Simulation summary

With r²SCAN, we obtain for the titanium tantalum silicide Ti₂Ta₃Si₄ in P2₁/c, No. 14 a color coordinate L* of 76, an a* of 1, a b* of 3 and a C* value in CIELAB color space of 3. With r²SCAN, we obtain for the calcium yttrium selenide CaY₄Se₅ in R3̄m, No. 166 a color coordinate L* of 73, an a* of 13, a b* of 56 and a C* value in CIELAB color space of 58. Calculations on intermetallic Ba₂Pt₄AgGa₃ in P4̄m2, No. 115 with r²SCAN yield a color coordinate L* of 77, an a* of 2, a b* of 7 and a C* value in CIELAB color space of 8. Calculations on Ta₂C (tantalum hemicarbide) in Pnma, No. 62 with r²SCAN yield a color coordinate L* of 77, an a* of 1, a b* of 3 and a C* value in CIELAB color space of 3. With r²SCAN, we obtain for intermetallic Zr₈Sn in I4/mmm, No. 139 a color coordinate L* of 80, an a* of 0.00, a b* of 2 and a C* value in CIELAB color space of 2. Calculations on the lanthanum copper silicide La₃Cu₄Si₄ in Immm, No. 71 with r²SCAN yield a color coordinate L* of 75, an a* of 0.00, a b* of -1 and a C* value in CIELAB color space of 1. With r²SCAN, we obtain for intermetallic La₄RhAl₁₂ in Im3̄m, No. 229 a color coordinate L* of 81, an a* of -1, a b* of 2 and a C* value in CIELAB color space of 2. With r²SCAN, we obtain for the magnesium silicide Mg₃Si₂ in P4₃2₁2, No. 96 a color coordinate L* of 84, an a* of -1, a b* of -1 and a C* value in CIELAB color space of 2. Calculations on the niobium gallium germanide Nb₆GaGe in Pm3̄, No. 200 with r²SCAN yield a color coordinate L* of 80, an a* of 0.00, a b* of 3 and a C* value in CIELAB color space of 3. Calculations on the scandium indium nitride Sc₇In₃N₂ in Cmmm, No. 65 with r²SCAN yield a color coordinate L* of 74, an a* of 3, a b* of -1 and a C* value in CIELAB color space of 3. Calculations on intermetallic LaPt₄In₆ in I4̄2m, No. 121 with r²SCAN yield a color coordinate L* of 80, an a* of -1, a b* of 0.00 and a C* value in CIELAB color space of 1. Calculations on BaIrSi in Cmce with r²SCAN yield a color coordinate L* of 67, an a* of 4, a b* of 0.00 and a C* value in CIELAB color space of 4. Calculations on the calcium platinum germanide Ca₅PtGe₂ in I4/mcm, No. 140 with r²SCAN yield a color coordinate L* of 71, an a* of -11, a b* of -7 and a C* value in CIELAB color space of 13. With r²SCAN+rVV10, we obtain for the calcium lanthanum yttrium telluride CaLa₂YTe₄ in P2/m, No. 10 a color coordinate L* of 43, an a* of 18, a b* of -8 and a C* value in CIELAB color space of 20. With r²SCAN+rVV10, we obtain for BaPd3Bi in Imma a color coordinate L* of 76, an a* of -2, a b* of 2 and a C* value in CIELAB color space of 3. Calculations on the nickel gallium telluride Ni₆GaTe₂ in I4mm, No. 107 with r²SCAN yield a color coordinate L* of 83, an a* of -1, a b* of 12 and a C* value in CIELAB color space of 12.